DFT results

[r2SCAN meta-GGA] Pt2IrNiSi4 [Pm]: mean bond length between the Ir site and its 10 nearest neighbours = 2.607 Å
[r2SCAN meta-GGA] IrCo3Ge4 [C2/m]: mean bond length between the Ir site and its 10 nearest neighbours = 2.550 Å